Formula, System, Functional, Remark, Result
clean m-ZrO2(-111), "C atom (in C3H9OSi; bonded to 3 H and Si; one of 3 alike) of reacted SiMe3(OH) (split into C3H9OSi (on Zr) and H (on O)), adsorbed at a surface density of 0.75 × 10¹⁴ per cm²", PBEsol ΔSCF on r2SCAN+rVV10 geometries, not checked against measurements; other products may be lower, core-level C 1s binding-energy shift (relative to C bonded to 3 H and Si in gaseous SiMe3(OH)) -0.69 eV
amorphous HfO2 bearing 6.7 OH groups per square nanometer, "C atom (bonded to N and 2 C; one of 2 alike) of intact adsorbed benzotriazole, adsorbed at a surface density of 0.84 × 10¹⁴ per cm²", r2SCAN ΔSCF on r2SCAN+rVV10 geometries, "not checked against measurements; one small patch, and a learned potential made the glass", "core-level C 1s binding-energy shift (relative to C bonded to N and 2 C in gaseous benzotriazole, a mean over 2 such atoms) -0.84 eV; initial-state part of the C 1s shift (relative to C bonded to N and 2 C in gaseous benzotriazole, a mean over 2 such atoms) 0.35 eV; final-state (screening) part of the C 1s shift (relative to C bonded to N and 2 C in gaseous benzotriazole, a mean over 2 such atoms) -1.19 eV"